compound & space group & system & functional & cell volume per atom [Å3/atom] \\
\hline
FeCo4Ni8 & C2/m & at 4 GPa & MEAM (force field) & 10.9 \\
Cu$_3$NbV$_2$ & P4/mmm, tetragonal & - & DFT-HSE06 & 13.3 \\